Calculated properties

BiCoMn2O6 (Pca21, no. 29) was studied in r²SCAN+U+rVV10, where its computed bandgap equals 0.12 eV.
K3TaSe5 (P21) was studied in rev-vdW-DF2, where its computed bandgap equals 0.00 eV.
Ag2TeO2 (P21/c, no. 14) was studied in r²SCAN+rVV10, where its computed bandgap equals 0.00 eV.
Within r2SCAN meta-GGA, NaAgCuAuS2 (P2/m, no. 10) is found to have a computed bandgap of 0.54 eV.
Within r2SCAN meta-GGA, KSb3S6 (C2/c) is found to have a computed bandgap of 0.84 eV.
Bi2PoTe2 (R-3m) was studied in rev-vdW-DF2, where its computed bandgap equals 0.00 eV.
Within r2SCAN meta-GGA, LiAgGeO2 (I-4, no. 82) is found to have a computed bandgap of 1.96 eV.
Within r2SCAN meta-GGA, ordered Ba0.5Ca0.5S (Pmmn, no. 59) is found to have a computed bandgap of 2.58 eV.
Within r²SCAN+rVV10, needle-like SrHfSe3 is found to have a computed bandgap of 1.38 eV.
Fe2Al2Si3 (C2/m, no. 12) was studied in r2SCAN meta-GGA, where its computed bandgap equals 0.00 eV.
NiGeWO6 (P21/c, no. 14) was studied in r²SCAN+U, where its computed bandgap equals 2.38 eV.
Li6ZnV3O3H6F23 (R3, no. 146) (start: r²SCAN) was studied in GW (G0W0 from r²SCAN), where its computed bandgap equals 9.15 eV.